Computed values

According to DFT-HSE06, Ta₅W₄Mo in #123 has a calculated band gap of 0.00 eV.

According to DFT-r2SCAN, PbCd₂ZnSe₄ in #1 (54% unlike-species pairs, Cm ordering) has a relative energy vs. the Cm ordering with 46% heteroatomic pairs of -9.633 meV/atom.

At the PBEsol+DMFT level, Ni₈Al in #139 (using the Cr₈Al cell parameters) shows a calculated band gap of 0.00 eV.

According to DFT-HSE06, ScHf₅ in #8 (at 1 GPa) has an electronic density of states near the Fermi level (within about 0.2 eV) of 0.502 states/eV per atom.